Computed values

Ag2RaSiS4 (I-42m)
functional: r2SCAN+D3(BJ)
theoretical band gap Eg: 1.44 eV

MnIrCoGe (F-43m)
functional: HSE06
theoretical band gap Eg: 0.00 eV